Computed values

V₁₀PtRh [No. 47], SL with (m, n) = (1, 1) / PET-OMat-S (machine-learned potential) / incompressibility 199 GPa
Pd₃Pt₃Cu₄ [No. 10], SL with (m, n) = (1, 1) / EAM (force field) / incompressibility 173 GPa